Calculated properties

β-Ga<sub>2</sub>O<sub>3</sub>, defect pair of Ge substituting for Ga and Mg substituting for Ga, charge +1, spin 1/2, on the Ga site with 4 O at a mean 1.84 Å and the Ga site with 6 O at a mean 2.00 Å, about C1 symmetry, nucleus: Ga with 4 O at 1.82 to 1.90 Å, 1.9 Å from the atom with the most spin, the higher in isotropic coupling's size of 2 such by DD-PBE0 on HSE06 geometries => C<sub>Q</sub>(⁶⁹Ga) 29.4 MHz, Voronoi atomic spin population ρ -0.005 electrons
hexagonal GaN, defect pair of Fe substituting for Ga and S substituting for N, charge 0, spin 2, about Cs symmetry, nucleus: Ga with 4 N at 1.92 to 1.97 Å, 2.88 Å from the atom with the most spin, mean of 2 alike by PBEsol on HSE06 geometries => C<sub>Q</sub>(⁶⁹Ga) 4.57 MHz, Voronoi atomic spin population ρ 0.008 electrons